Calculated properties

With r2SCAN meta-GGA, we obtain for ThMn2P2 (I4/mmm) a calculated bandgap of 0.00 eV.
Calculations on Cs2KP (F-43m) with HSE06 hybrid DFT yield a calculated minimum vertical gap between the valence and conduction bands of 2.07 eV.